Within ωB97M-V//PBE0-D3(BJ), the gas-phase reaction MoI4 → MoI3 + I (remark: unsure, as CCSD(T) disagrees) is found to have a ΔH_diss(298 K) of the bond of 190.9 kJ/mol, a Gibbs energy change on reaction at 298 K and 1 bar of 148 kJ/mol, a Gibbs energy change on reaction at 500 K and 1 bar of 116 kJ/mol and a Gibbs energy change on reaction at 700 K and 1 bar of 85 kJ/mol. the reaction C2H4* → 2 CH2* on Si-terminated hexagonal MoSi2(10-11) was studied in harmonic transition-state theory on r²SCAN+rVV10//rev-vdW-DF2 (remark: the same calculation in rev-vdW-DF2 missed its lab check on barriers; a much lower path may exist), where its base-10 logarithm of the forward reaction rate constant in s⁻¹ at 200 °C equals -3.7, its base-10 logarithm of the forward reaction rate constant in s⁻¹ at 300 °C equals -0.8, its base-10 logarithm of the forward reaction rate constant in s⁻¹ at 400 °C equals 1.3, its log10 of the backward rate constant in site⁻¹ s⁻¹ at 300 °C and unit coverages equals -3.2 and its common logarithm of the reaction probability per molecule striking the surface from the gas at 300 °C equals -3.5.